Calculated properties

r2SCAN+rVV10 gives Bi₂MnSe₄ (C2/m) a hole mass (along b) of 0.64 m_e, a hole mass (at 20° from [10−1]) of 0.66 m_e and a hole mass (at 21° from [101]) of 0.84 m_e.
r2SCAN+U gives ordered Ba₁.₅Ca₀.₅CoO₄ (P3̄m1) a hole mass (in the ab plane) of 4.6 m_e and a hole mass (along c) of 7.1 m_e.
DFT (r2SCAN) predicts that RbYbP₄O₁₂ (P2₁/c) has a hole mass (along b) of 38 m_e.
r2SCAN+rVV10 gives K₄HfS₄ (P1̄) a hole mass (at 24° from [10−1]) of 5.6 m_e, a hole mass (at 10° from [111]) of 9.6 m_e and a hole mass (at 23° from [1−11]) of 23 m_e.
r2SCAN+U predicts that BaFeCr2O8 (P-1) has a hole mass (at 2° from a) of 6.6 m_e.
r2SCAN+rVV10 predicts that Ba₄SnP₄ (P4₂/nmc) has a hole mass (in the ab plane) of 0.85 m_e and a hole mass (along c) of 3.9 m_e.
r2SCAN+rVV10 predicts that C₈H₈F₄I₂N₂ (P2₁/c) has a hole mass (at 3° from c) of 4.0 m_e, a hole mass (along b) of 8.5 m_e and a hole mass (at 3° from the normal to the bc plane) of 49 m_e.
r2SCAN+U gives BiMg₂MnO₆ (Cmcm) a hole mass (along a) of 2.2 m_e, a hole mass (along c) of 4.6 m_e and a hole mass (along b) of 28 m_e.
r2SCAN+rVV10 gives BaPuCl4 (C2/c) a hole mass (along c) of 16 m_e.
DFT (r2SCAN) predicts that Ag2SiSe3 (P21/c) has a hole mass (at 19° from [101]) of 0.93 m_e, a hole mass (at 21° from a) of 1.3 m_e and a hole mass (along b) of 2.0 m_e.
r2SCAN+rVV10 predicts that GeSF₂ (Pnna) has a hole mass (along b) of 1.3 m_e, a hole mass (along a) of 1.7 m_e and a hole mass (along c) of 7.3 m_e.
DFT (r2SCAN) predicts that Ca₂NiH₄ (C2/c) has a hole mass (along [10−1]) of 1.5 m_e, a hole mass (at 20° from the normal to the ab plane) of 10 m_e and a hole mass (along b) of 11 m_e.
r2SCAN+U gives K₂Li₃FeO₄ (P2₁/c) a hole mass (along a) of 1.8 m_e, a hole mass (normal to the ab plane) of 40 m_e and a hole mass (along b) of 44 m_e.
DFT (r2SCAN) predicts that KBeP₃O₉ (P2₁2₁2₁) has a hole mass (along c) of 7.2 m_e and a hole mass (along b) of 36 m_e.
DFT (r2SCAN) predicts that RaGdSi4N7 (P63mc) has a hole mass (in the ab plane) of 7.6 m_e and a hole mass (along c) of 0.91 m_e.
r2SCAN+rVV10 predicts that C₁₀H₁₀Br₂Cu₂N₂ (P1̄) has a hole mass (at 2° from c) of 2.7 m_e.
DFT (r2SCAN) predicts that LiBiIn₄S₈ (R3m) has a hole mass (in the ab plane) of 1.6 m_e and a hole mass (along c) of 0.83 m_e.
DFT (r2SCAN) predicts that SrP₆N₁₂H₄ (Fmm2) has a hole mass (along a) of 3.5 m_e, a hole mass (along b) of 4.8 m_e and a hole mass (along c) of 6.7 m_e.
r2SCAN+U gives LiCo₂O₄ (P2/m) a hole mass (at 11° from [10−1]) of 1.4 m_e, a hole mass (at 8° from [101]) of 2.5 m_e and a hole mass (along b) of 3.5 m_e.
DFT (r2SCAN) gives SrPuN₂ (P6₃/mmc) a hole mass (in the ab plane) of 2.3 m_e and a hole mass (along c) of 0.71 m_e.
DFT (r2SCAN) gives Ca₆Rh₅O₁₅ (R32) a hole mass (in the ab plane) of 8.8 m_e and a hole mass (along c) of 3.8 m_e.
DFT (r2SCAN) gives TlLuBeF₆ (P2₁/m) a hole mass (along a) of 1.9 m_e, a hole mass (along b) of 2.3 m_e and a hole mass (normal to the ab plane) of 34 m_e.
r2SCAN+rVV10 gives ZrSnBr₆ (C2/m) a hole mass (at 2° from [101]) of 0.25 m_e, a hole mass (at 2° from [10−1]) of 0.46 m_e and a hole mass (along b) of 10 m_e.
r2SCAN+rVV10 predicts that KBaYBr₆ (P3̄1c) has a hole mass (in the ab plane) of 6.4 m_e and a hole mass (along c) of 1.2 m_e.
r2SCAN+U gives TlNi(CO₃)₂ (R3̄) a hole mass (in the ab plane) of 5.5 m_e and a hole mass (along c) of 9.1 m_e.
r2SCAN+rVV10 gives Li₂PuSnBr₈ (P1̄) a hole mass (at 6° from c) of 0.84 m_e, a hole mass (at 11° from [1−10]) of 3.2 m_e and a hole mass (at 11° from [110]) of 11 m_e.
r2SCAN+rVV10 predicts that RbAl(NH₂)₄ (P4/n) has a hole mass (in the ab plane) of 10 m_e and a hole mass (along c) of 1.9 m_e.
r2SCAN+rVV10 gives NaAuPaTe₃ (P2₁/m) a hole mass (at 4° from [101]) of 12 m_e and a hole mass (along b) of 46 m_e.
DFT (r2SCAN) predicts that K₂W₃O₉(TeO₃) (P2₁/c) has a hole mass (at 3° from the normal to the ab plane) of 5.0 m_e, a hole mass (along b) of 7.8 m_e and a hole mass (at 3° from a) of 14 m_e.
DFT (r2SCAN) gives NdCuOSe (P4/nmm) a hole mass (in the ab plane) of 0.70 m_e and a hole mass (along c) of 3.8 m_e.
r2SCAN+rVV10 gives C11H8BrN3O (P-1) a hole mass (at 13° from the normal to the ab plane) of 1.3 m_e, a hole mass (at 2° from b) of 4.1 m_e and a hole mass (at 24° from a) of 39 m_e.
r2SCAN+rVV10 gives HgTeCl (C2/m) a hole mass (along b) of 0.11 m_e, a hole mass (at 10° from the normal to the bc plane) of 0.87 m_e and a hole mass (at 10° from c) of 4.6 m_e.